Simulation summary

glassy NbTaTiOx (Nb:Ta:Ti = 60:21:19) was studied in r2SCAN+rVV10 (remark: a learned potential made the glass), where its density ρ equals 4.791 g/cc, its E-modulus equals 74.9 GPa, its average cation CN equals 5.61, its average nearest-neighbor bond length equals 1.952 angstrom and its formation energy equals -2.95 eV per atom. Within a learned potential, amorphous Si oxynitride with 33% N is found to have a density ρ of 2.571 g/cc, an atomic density (N) of 77.29 atoms/nm³ and an average cation coordination of 3.997.